When Sr2NpPd6 in P-3m1 is calculated with DFT (PBE), the volume is 20.2 A^3/atom.

We ran r2SCAN meta-GGA on orthorhombic ZnRhSm in #62 and found that its volume is 19.3 A^3/atom.

When cubic Ni$_3$Hf in #221 is calculated with r2SCAN meta-GGA, the volume is 12.6 A^3/atom.

We ran r2SCAN+U on monoclinic Co$_2$Na$_3$SbO$_6$ in #12 and found that its volume is 11.1 A^3/atom.